DFT results

crystal, space group, system, functional, "closest beryllium–oxygen distance, charge state 0 [Å]", displacement of Be from the lattice site in charge state 0 [Å], "closest beryllium–oxygen distance, charge state -2 [Å]", displacement of Be from the lattice site in charge state -2 [Å]
macedonite (PbTiO3), -, Be_Ti, HSE06, 1.53, 1.14, 1.53, 0.82
Pb2ZrTiO6, "R3m, No. 160", Be_Zr, DD-RSH-CAM, 1.54, 1.09, 1.55, 0.97